Simulation summary

Crystal, Space group, Method, Result
C20H10CoN12, P-1, r2SCAN+rVV10, calculated direct gap Eg^dir 1.38 eV
(C6H8N4)Cl2, C2/m, HSE06 hybrid DFT, calculated direct gap Eg^dir 3.71 eV; calculated energy gap including spin-orbit interaction 3.64 eV
CdCs3F9Mg2, P-3m1, r2SCAN meta-GGA, calculated direct gap Eg^dir 6.15 eV
AcBr8Pb2Tl, P2/m, r2SCAN+rVV10, calculated direct gap Eg^dir 3.34 eV; calculated energy gap including spin-orbit interaction 2.47 eV
CsGeI6Ti, C2, HSE06 hybrid DFT, calculated direct gap Eg^dir 2.06 eV; calculated energy gap including spin-orbit interaction 1.93 eV
C19H17N, P2_1, HSE06 hybrid DFT, calculated direct gap Eg^dir 3.66 eV; calculated energy gap including spin-orbit interaction 3.65 eV
BiO12Sr3V3, C2/m, r2SCAN meta-GGA, calculated direct gap Eg^dir 3.49 eV; calculated energy gap including spin-orbit interaction 3.03 eV
Cl6K2Re, P4/mnc, HSE06 hybrid DFT, calculated direct gap Eg^dir 2.99 eV